Computed values

reaction Ir(acac)(CO)2* + H* → Ir(CO)2* + Hacac* on Ir(111), Hacac: acetylacetone (enol), acac: acetylacetonate
functional: rev-vdW-DF2
remark: the saddle is only one stage's, and another may be higher; DFT didn't follow the whole path; the saddle is mainly another motion than the bond's breaking
iridium-oxygen distance in the activated complex (bond being broken): 2.20 angstrom
O-H bond length in the transition state (forming bond): 2.87 angstrom
abs(ν_imag) at the TS, rigid slab: 1104 cm⁻¹
q_ads(TS), net Bader charge: -0.04 e
ΔZPE‡ (forward): -0.11 eV